Calculated properties

According to PBE0@PBE, an atomically thin sheet of ordered W₀.₅Mo₀.₅Te₂ (#8) (layer number N = 1) has an electron affinity χ of 2.93 eV.

According to PBEsol, the (10-11) surface of R8 Si (R-3) (5.8 Å film, hydrogen-capped) has an electron affinity χ of 3.56 eV.

At the rev-vdW-DF2 level, an atomically thin sheet of ZnPS₃ (#12) (2-layer) shows an electron affinity χ of 4.17 eV.

According to PBEsol+D3, the (100) surface of AlB2N3 (I-4m2) (6.8 Å film) has an electron affinity χ of 4.01 eV.

At the HSE06@PBE level, an atomically thin sheet of ordered WS₁.₇₅Te₀.₂₅ (#8) (layer number N = 1) (remark: doubtful) shows an electron affinity χ of 3.62 eV.

At the HSE06 level, the (0001) surface of Sc2O3 (P-3m1) (5.5 Å film) shows an electron affinity χ of 2.44 eV.

At the PBE level, the ordered Hg₀.₅Cd₀.₅Se (112̄0) surface (#156) (6.6 Å thick) shows an electron affinity χ of 4.38 eV.

According to LDA, the (100) surface of PbGeSSe (Pmn21) (10.2 Å film) has an electron affinity χ of 4.32 eV.

According to WC, the In₃PAsSb (100) surface (#44) (10.9 Å thick) has an electron affinity χ of 4.04 eV.

At the RPBE level, an atomically thin sheet of α-MoO₃ (2-layer) shows an electron affinity χ of 6.63 eV. As measured, MoO3 (Pnma) has an electron affinity of 6.4 eV.

According to PBE, the (001) surface of MgO (Fm-3m) (10.4 Å film) has an electron affinity χ of 1.46 eV. As measured, MgO (Fm-3m) has an electron affinity of 1 eV.

At the PBE+D3 level, an atomically thin sheet of Sn₃S₂Te₂Se₂ (remark: doubtful) shows an electron affinity χ of 5.19 eV.